DFT results

## gaseous RuHCl2, name: dichlorohydridoruthenium
CCSD(T)//ωB97X-D3(BJ) results
remark: not checked against measurements
ionisation energy (vertical): 9.97 eV
adiabatic IP: 9.71 eV
VEA: 2.38 eV
adiabatic electron affinity: 2.53 eV
anion VDE: 2.69 eV

## AlMe2(OiPr) adsorbed on fluorinated wurtzite ZnO(10-10), with 11.9 F per nm², coverage 0.75 per nm², reacted: split into AlC3H7OF (with F from the surface, on F, O and Zn) and C2H6 (unbound), 2 Al-C bonds opened and 1 C-C bond formed
RPBE-D3//r2SCAN+rVV10 results
remark: not checked against measurements; electrons probably enter the slab's conduction band, so it's sensitive to the cell and method; counts from the monomer, though the vapour can be largely dimers; the surface is metastable, as it has a lower form; other products may be lower
reaction energy for chemisorption from the gas, with reaction at the surface (negative = exothermic): -3.05 eV

## MgO(111) hydroxylated to 13.1 bridging OH per nm², reaction O-Mg(C5H5)* + H2O → O-Mg(OH)* + CpH (co-reactant's ligand exchange; following O-H* + MgCp2 → O-Mg(C5H5)* + CpH; the grafted Mg is bonded to one O and two OH of the surface), 0.91 nm² cell
r2SCAN+rVV10 results
remark: not checked against measurements
E_ads before reaction (negative = bound): -0.78 eV
reaction energy with both reactants and products at infinite separation: 0.37 eV
reaction energy excluding product desorption (separated reactants to adsorbed products): 0.00 eV
ΔE_des of the gaseous product: 0.37 eV

## AlRu (No. 221), under a constant hydrostatic pressure of 8 GPa, in tension along [100], other stresses relaxed, stress and strain counted from the hydrostatic state
r²SCAN results
spacing of the Ru-Ru neighbours stretched most by the load at 20% strain in tension: 3.537 angstrom

## gaseous (tert-butylimido)tris(ethylmethylamido)tantalum (Ta(NtBu)(NEtMe)3), C atom (bonded to 3 H and N; one of 3 alike), isolated molecule
r2SCAN ΔSCF on r2SCAN+rVV10 geometries results
remark: its lab check passed, but lacked some of these elements
vacuum-referenced C 1s core-level binding energy calibrated against one experimental peak: 290.86 eV
C 1s binding energy shift relative to C bonded to 4 H in gas-phase CH4: 0.02 eV
C 1s binding-energy shift excluding final-state relaxation, relative to C coordinated to 4 H in gaseous CH4: 1.11 eV
final-state relaxation contribution to the C 1s chemical shift from carbon bonded to 4 hydrogen atoms in the free CH4 molecule: -1.09 eV

## bare TiN(100) surface, bis(ethylcyclopentadienyl)ruthenium adsorbed on a full inhibitor layer of pyridine (bound by pyridine → C5H4N* + ½ H2; 4.5 per nm²), less one molecule per cell,, 1.78 nm² cell
transition-state theory on optB88-vdW//r2SCAN+rVV10 results
remark: not checked against measurements; its electronic state is in doubt; with estimated vibrations
molecular desorption activation energy from the local Arrhenius slope at 250 °C: 0.71 eV
log10 of the rate coefficient for molecular desorption in s⁻¹ at 150 °C: 9.8
log10 of the rate coefficient for molecular desorption in s⁻¹ at 250 °C: 11.4
log10 of the rate coefficient for molecular desorption in s⁻¹ at 350 °C: 12.5

## bare NiSi (010) substrate (Pnma axes, b < a, c), surface Si atom (bonded to 4 Ni and Si, and to I of the adsorbate; 0.1 Å above the adsorbate-free surface's top heavy atom) beside reacted SiH2I2 (split into SiH2 (on Ni and Si), I (on Ni) and I (on Si)), coverage 0.89 per nm²
r2SCAN ΔSCF on r2SCAN+rVV10 geometries results
remark: its lab check passed, but had no case like this; the thin slab distorts; the surface is metastable, as it has a lower form; other products may be lower
Si 2p3/2 BE (vs. EF, one-point calibration to experiment): 99.67 eV
silicon 2p3/2 core-electron binding energy shift (ΔCEBE) from the same level in the substrate: 0.10 eV
initial-state term of ΔEB(Si 2p3/2) relative to the substrate line: 0.12 eV
final-state term of ΔEB(Si 2p3/2) relative to the substrate peak: -0.02 eV

## isolated neutral Al–Sn atom pair, lowest electronic state found, relative to the separate atoms
scalar-relativistic PBE0 results
remark: not checked against measurements
V(r = 2 Å): 0.564 eV
V(r = 2.2 Å): -1.190 eV
V(r = 2.4 Å): -1.994 eV

## gaseous MeCpH, MeCpH: 1-methylcyclopentadiene
ωB97X-D3(BJ) results
net dipole moment: 0.74 D

## dissociative attachment process e + AlH(NCO) → H⁻ + Al(NCO) in the gas phase
r2SCAN-D4//ωB97X-D3(BJ) results
remark: not checked against measurements
thermochemical threshold at 0 K: 1.14 eV

## C (Fd-3m), vacancy of C next to interstitial H, charge -2, spin 1/2, about Cs symmetry, nucleus: H with 1 C at 1.10 Å, part of the defect, 1.96 Å from the atom with the most spin
HSE results
¹H isotropic hyperfine coupling constant: 0.73 MHz
axial component b of the ¹H hyperfine tensor (with A∥ = a + 2b): -7.24 MHz
integrated spin magnetization in the atom's Voronoi volume: 0.045 electrons
integrated p spin density inside the atomic PAW sphere: 0.001 electrons

## bare Cu2O(111) surface, ordered monolayer of the carboxylic acid C12H24O3 (R-COOH → RCOO* + H*, R = 11-hydroxyundecyl, H* on a surface anion), 4.84 molecules per nm², 3 per cell
rev-vdW-DF2 results
remark: this kind of calculation missed its lab check; such tilts were far too large; a non-stoichiometric surface may be more stable; not every molecule is bonded to the surface; protons moved, so the layer isn't quite the equation's product; includes a rearrangement of the surface
mean chain tilt from the substrate normal: 33.7 °

## gaseous SnCl2(C2H4), name: dichloro(ethylene)tin
binary-encounter-Bethe (BEB) theory on Hartree-Fock orbitals with an ωB97M-V threshold results
remark: not checked against measurements
rate coefficient for ionization by electron impact (Maxwell–Boltzmann distribution, k_BT_e = 2 eV): 4.3e-16 m³/s
rate coefficient for ionization by electron impact (Maxwell–Boltzmann distribution, k_BT_e = 3 eV): 3.5e-15 m³/s
rate coefficient for ionization by electron impact (Maxwell–Boltzmann distribution, k_BT_e = 5 eV): 2.3e-14 m³/s
rate coefficient for ionization by electron impact (Maxwell–Boltzmann distribution, k_BT_e = 10 eV): 1.1e-13 m³/s

## amorphous In2O3, O atom (bonded to 4 In; 3.27 Å from the defect) at an O vacancy holding one H (charge +1; as H on metal; the missing O was bonded to 3 In; nearest metals In at 1.9 Å, In at 2.0 Å, In at 2.9 Å, In at 3.6 Å and In at 3.7 Å)
LAK on r2SCAN geometries results
remark: such values missed their lab check; a learned potential made the glass; the sign means little, as η is near 1
electric quadrupole coupling constant C_Q of the O-17 nucleus: -1.79 MHz

## rutile MgF2, Hf_Mg defect
r2SCAN with HSE06 band edges results
remark: an unsure finite-size correction
ZPL for capture of a valence-band hole (initial charge state +1): 6.06 eV
lattice reorganization energy λ (h⁺ capture, initial q = +1): 1.84 eV
mean phonon energy ħω for hole capture at q = +1: 62 meV
lower bound on the HR factor for hole capture at charge +1: 29.9
classical barrier ΔEb for non-radiative hole capture in the +1 charge state: 2.42 eV
emission linewidth at 300 K for hole capture by the +1 charge state: 0.87 eV

## amorphous multicomponent oxide with In, Ga and Zn cations in a mole ratio of 1:1:2, Zn atom (bonded to 4 O; 3.64 Å from the defect) at an O vacancy holding one H (charge +1; as H on metal; the missing O was bonded to 3 In and 1 Zn; nearest metals Zn at 1.9 Å, In at 2.2 Å, In at 2.3 Å, In at 2.7 Å and Zn at 3.6 Å)
r²SCAN results
remark: such values missed their lab check; a learned potential made the glass; includes a lasting rearrangement of the glass
⁶⁷Zn C_Q: 38.8 MHz
asymmetry parameter η of the electric field gradient tensor: 0.83